First-principles data

When the (101) surface of BaCaGa (P4/nmm) (12.9 Å film) is calculated with r²SCAN, the density of states within about 0.2 eV of the Fermi level is 1.589 states/eV per atom.

When the (0 1 0) surface plane of HfCrSi (Pnma) (slab thickness = 6.8 Å) is calculated with optB86b-vdW, the density of states within about 0.2 eV of the Fermi level is 0.709 states/eV per atom.

When the (1 0 0) surface plane of MnCo (Pmma) (slab thickness = 11.6 Å) is calculated with r²SCAN, the density of states within about 0.2 eV of the Fermi level is 1.160 states/eV per atom.

When BaCu₄As₂ (R3̄m) is calculated with MS-PBEl, the density of states within about 0.2 eV of the Fermi level is 0.284 states/eV per atom.

We ran r²SCAN on the (1 1 0) surface plane of TaNi₂Ga (Fm3̄m) (slab thickness = 10.4 Å) and found that its density of states within about 0.2 eV of the Fermi level is 0.614 states/eV per atom.

We ran HSE06 on the (1 1 0) surface plane of TaTcIrAl (F4̄3m) (slab thickness = 13.1 Å) and found that its density of states within about 0.2 eV of the Fermi level is 0.256 states/eV per atom.

When Zr₄AgZn (P4/mmm) is calculated with HSE06, the density of states within about 0.2 eV of the Fermi level is 0.574 states/eV per atom.

When the (101̄0) surface plane of Hf₂N (P3̄m1) (slab thickness = 13.9 Å) is calculated with r2SCAN+SOC, the density of states within about 0.2 eV of the Fermi level is 0.817 states/eV per atom.

When the (1 0 1) surface plane of Ag₉Cu (P4/m) (slab thickness = 6.8 Å) is calculated with r²SCAN (remark: doubtful: the k-mesh, or the interpolation on it, may be too coarse), the density of states within about 0.2 eV of the Fermi level is 0.257 states/eV per atom.

When the (0 1 0) surface plane of TiNb₂Mo₃ (Amm2) (slab thickness = 6.8 Å) is calculated with PBEsol, the density of states within about 0.2 eV of the Fermi level is 1.270 states/eV per atom.

When the (112̄0) surface plane of PtPdAgB (R3m) (slab thickness = 7.7 Å) is calculated with r2SCAN+SOC, the density of states within about 0.2 eV of the Fermi level is 0.296 states/eV per atom.

We ran HSE06 on the (1 0 0) surface plane of HfZr₂Ga₂ (P4/mbm) (slab thickness = 10.8 Å) and found that its density of states within about 0.2 eV of the Fermi level is 0.872 states/eV per atom.

We ran r2SCAN+D3(BJ) on a nanosheet of Mo₂ReS₅Te (Cm) (2 layers thick) and found that its density of states within about 0.2 eV of the Fermi level is 0.402 states/eV per atom.

When MgTi₄Rh₅ (P4/mmm) is calculated with optPBE-vdW, the density of states within about 0.2 eV of the Fermi level is 1.002 states/eV per atom.

When the (1 0 0) surface plane of LaPtPdGa₂ (P4/nmm) (slab thickness = 6.5 Å) is calculated with mBEEF, the density of states within about 0.2 eV of the Fermi level is 0.538 states/eV per atom.

When the (0 1 0) surface plane of Cr₅Fe₃ (Cmmm) (slab thickness = 9.9 Å) is calculated with r2SCAN+rVV10 (remark: doubtful), the density of states within about 0.2 eV of the Fermi level is 0.644 states/eV per atom, the spin polarisation near the Fermi level is -29.90 % and the largest spin moment on one atom is 3.000 μB.

We ran HSE06 on a (110) surface slab of GdCrO₄ (ca. 10 Å thick, outermost oxygen exchanged for sulfur) and found that its density of states within about 0.2 eV of the Fermi level is 0.171 states/eV per atom, its spin polarisation near the Fermi level is 100 % and its largest spin moment on one atom is 6.946 μB.

We ran HSE06 on the (1 0 0) surface plane of ordered InAs₀.₅Sb₀.₅ (P4/nmm) (slab thickness = 5.7 Å) (remark: doubtful) and found that its density of states within about 0.2 eV of the Fermi level is 0.349 states/eV per atom.

When the (1 1 0) surface plane of Cu₄Si (I4/m) (slab thickness = 4.0 Å) is calculated with PBEsol, the density of states within about 0.2 eV of the Fermi level is 0.499 states/eV per atom.

We ran r2SCAN+D3(BJ) on a sheet of Hf4NbS10 (C2/m) (1 layer) and found that its density of states within about 0.2 eV of the Fermi level is 0.308 states/eV per atom.

When the (101̄1) surface plane of Sc₂Se (P6₃/mmc) (slab thickness = 8.9 Å) is calculated with r2SCAN+SOC, the density of states within about 0.2 eV of the Fermi level is 1.044 states/eV per atom.

We ran SCAN+rVV10 on Li₂UN₂ (P3̄m1) and found that its density of states within about 0.2 eV of the Fermi level is 0.841 states/eV per atom, its spin polarisation near the Fermi level is 99.56 % and its largest spin moment on one atom is 1.958 μB.

We ran HSE06 on In3PAs2 (P-3m1) (remark: doubtful) and found that its density of states within about 0.2 eV of the Fermi level is 0.416 states/eV per atom.

When the (0 1 0) surface plane of Ba₂AuSe (Pmmn) (slab thickness = 13.1 Å) is calculated with PBEsol, the density of states within about 0.2 eV of the Fermi level is 0.672 states/eV per atom.